Calculations on a •C≡Si3 center with O added close to the SiO2/4H-SiC{0001} interface (1.0 Å from the SiO2/4H-SiC(000-1) C-face interface (interface 2), on the 4H-SiC side) with HSE06 (remark: one site in one model; a lower structure may be missing; the passivant also bonds to other atoms; this method missed its lab check) yield a transition level above valence band of 4H-SiC (0/-1) of 1.75 eV.